| compound | space group | case | functional | remark | result |
|---|---|---|---|---|---|
| CHfNb | Cm | - | hybrid DFT (HSE06) | - | formation energy per atom -0.7 eV atom⁻¹ |
| MgPdGa | Pnma | - | DFT (LDA) | - | density of states N(E) averaged over approximately E$_{F}$ ± 0.4 eV 0.311 states/eV per atom |
| Ca$_{2}$RhZn$_{3}$ | P6$_{3}$/mmc | (10-10)-oriented surface, thickness t = 9.2 Å | hybrid DFT (HSE06) | - | density of states N(E) averaged over approximately E$_{F}$ ± 0.2 eV 0.436 states/eV per atom |
| CuHg$_{2}$InSe$_{4}$ | Cm | (010)-oriented surface, thickness t = 8.4 Å | hybrid DFT (HSE06) | - | computed band gap E$_{g}$ 1.5 eV |
| Pd$_{2}$ScY | Fm-3m | - | DFT (LDA) | - | density of states N(E) averaged over approximately E$_{F}$ ± 0.4 eV 0.717 states/eV per atom |
| InSSb | C2/m | two-dimensional crystal, 1 monolayer | optB86b-vdW | - | ionization energy 5.5 eV |
| CdPbSe$_{3}$Sn$_{2}$Te | Pmmm | - | DFT (r2SCAN) | - | density of states N(E) averaged over approximately E$_{F}$ ± 0.4 eV 0.085 states/eV per atom; formation energy referenced to the Pmmm phases of PbCdSn$_{2}$Se$_{4}$ and PbCdSn$_{2}$Te$_{4}$ 12.49 meV per atom |
| CoRuSi$_{3}$V | R3m | copper atom occupying a ruthenium lattice site, 1 out of 4 | rMS-RPBEl | doubtful: it includes the strain energy of another functional's geometry | substitution energy E$_{sub}$ 0.6 eV |
| Mo$_{4}$TaW$_{2}$ | Cm | (010)-oriented surface, thickness t = 6.3 Å | DFT (r2SCAN) | - | surface energy σ 3.7 J m-2 |
| Pd5Cu2Sb | C2/m | - | DFT (r2SCAN) | - | density of states N(E) averaged over approximately E$_{F}$ ± 0.4 eV 0.392 states/eV per atom |
| Cd5Zn2Se7 | Cm | As substituting for Se (site 1 of 7), 1 in 21 | hybrid DFT (HSE06) | - | substitution energy E$_{sub}$ 2.4 eV |
| CdO$_{6}$Zn$_{5}$ | P31m | neutral cadmium-on-zinc antisite defect (site 1 of 2), 36-atom cell, chemical potentials of the pure elements | DFT-PBEsol | - | defect formation energy 1.3 eV |
| delta1-molybdenum mononitride | - | - | hybrid DFT (HSE06) | - | density of states N(E) averaged over approximately E$_{F}$ ± 0.4 eV 0.446 states/eV per atom |
| AlIrLiTa | F-43m | (110)-oriented surface, thickness t = 19.4 Å | PET-MAD-S 1.6 (machine-learned potential) | - | surface energy σ 1.9 J m-2 |
| AsP | R-3m | two-dimensional crystal, 2 layers thick | rVV10 | - | E$_{vac}$ − E$_{CBM}$ 4.6 eV |
| Pb$_{6}$S$_{5}$ | C2/m | (110)-oriented surface, thickness t = 11.8 Å | HSE03 | - | electron work function 3.1 eV |